With GFN1-xTB (tight binding), we obtain for rhombohedral ordered InP0.5As0.5 [R-3m] a VRH shear modulus G of 40.28 GPa, a polycrystalline Young's modulus (Hill) of 106.0 GPa, an elastic stiffness c11 of 155.2 GPa, an elastic stiffness c12 of 48.07 GPa, an elastic stiffness c13 of 86.21 GPa and an elastic stiffness c33 of 112.7 GPa.
With PBEsol, we obtain for rhombohedral Al1 As1 B1 N1 [R3m] a VRH shear modulus G of 103.2 GPa, a polycrystalline Young's modulus (Hill) of 252.8 GPa, an elastic stiffness c11 of 338.0 GPa, an elastic stiffness c12 of 72.66 GPa and an elastic stiffness c13 of 51.36 GPa.
Calculations on LiI [Fm-3m] with LDA yield a VRH shear modulus G of 17.15 GPa, a polycrystalline Young's modulus (Hill) of 42.15 GPa, an elastic stiffness c11 of 49.32 GPa, an elastic stiffness c12 of 14.22 GPa, an elastic stiffness c44 of 16.88 GPa and a frequency of the highest optical mode at Γ in the computed cell of 187.6 cm^-1. In the lab, it shows a shear modulus of 10.89 GPa (NaCl structure, polycrystal, 298 K, Voigt-Reuss-Hill average of single-crystal constants, from single-crystal elastic constants), a Young's modulus of 27.45 GPa (NaCl structure, polycrystal, 298 K, Voigt-Reuss-Hill average of single-crystal constants, from single-crystal elastic constants), a C11 of 28.5 GPa (NaCl type, 298 K, adiabatic), a C12 of 14 GPa (NaCl type, 298 K, adiabatic) and a C44 of 13.5 GPa (single crystal, 298 K).
With PBEsol, we obtain for zinc-blende AlAs [F-43m] a VRH shear modulus G of 39.39 GPa, a polycrystalline Young's modulus (Hill) of 100.0 GPa, an elastic stiffness c11 of 107.8 GPa, an elastic stiffness c12 of 54.52 GPa, an elastic stiffness c44 of 51.23 GPa and a ν (Hill average) of 0.269. Measurements on it find a shear modulus of 44 GPa, a Young's modulus of 116 GPa, a C11 of 119.3 GPa (zinc blende, 300 K), a C12 of 57.2 GPa (zinc blende, 300 K), a C44 of 57.2 GPa (zinc blende, 300 K) and a Poisson's ratio of 0.27.
Calculations on tetragonal Ag1 La1 Sb2 [P4/nmm] with PBEsol yield a VRH shear modulus G of 35.66 GPa, a polycrystalline Young's modulus (Hill) of 91.57 GPa, an elastic stiffness c11 of 120.8 GPa, an elastic stiffness c12 of 57.17 GPa, an elastic stiffness c13 of 53.34 GPa and an elastic stiffness c33 of 80.98 GPa.
With PBEsol, we obtain for tetragonal In2 N1 P1 [P-4m2] a VRH shear modulus G of 35.23 GPa, a polycrystalline Young's modulus (Hill) of 93.62 GPa, a frequency of the highest optical mode at Γ in the computed cell of 453.5 cm^-1, an E_mix (ref. InP and InN, both F-43m) of 144.8 meV/atom, a ν (Hill average) of 0.329 and a polycrystalline longitudinal sound velocity of 4.925 km/s.
With PBEsol, we obtain for Al2AsSb [P-4m2] (+1% biaxial strain in the (001) plane) a VRH shear modulus G of 33.36 GPa, a polycrystalline Young's modulus (Hill) of 84.23 GPa, an elastic stiffness c11 of 108.8 GPa, an elastic stiffness c12 of 24.73 GPa and an elastic stiffness c13 of 44.53 GPa.
Calculations on CuInTe2 [I-42d] with PBEsol yield a VRH shear modulus G of 20.72 GPa, a polycrystalline Young's modulus (Hill) of 54.75 GPa, an elastic stiffness c11 of 68.12 GPa, an elastic stiffness c12 of 42.52 GPa, an elastic stiffness c13 of 42.26 GPa and an elastic stiffness c33 of 68.21 GPa. Experimentally, it has a Young's modulus of 64 GPa (chalcopyrite, ultrasound).